Simulation summary

When the ScFe3Si2(21-31) surface [P6/mmm, hexagonal] is calculated with r2SCAN, the surface energy is 2.2 J/m2.
We ran r2SCAN on LiMgIn [Cmcm, orthorhombic] and found that its formation energy is -0.2 eV/atom.
When ZrTa3C4 [Cmmm, orthorhombic] (spin-orbit: if heavy) is calculated with the Boltzmann equation for a metal (on r2SCAN's electron-phonon coupling, with PBEsol's spin-orbit correction), the phonon-limited resistivity at 300 K is 22.90 μΩ cm, the phonon-limited resistivity at 300 K along the best direction in r2SCAN, with any correction for spin-orbit coupling is 22.39 μΩ cm, the ratio of the highest to the lowest resistivity by direction in r2SCAN, with any correction for spin-orbit coupling is 1.05, the mean free path of electrons at 300 K in r2SCAN, with any correction for spin-orbit coupling is 4.4 nm, the Drude lifetime of the electrons at 300 K in r2SCAN, with any correction for spin-orbit coupling is 5.0 fs and the resistivity at 300 K of a square wire 8 nm wide in r2SCAN, with any correction for spin-orbit coupling is 27.2 μΩ cm.
We ran G0W0 with spin-orbit coupling on SiSeS [P21/c] and found that its calculated band gap is 4.5 eV.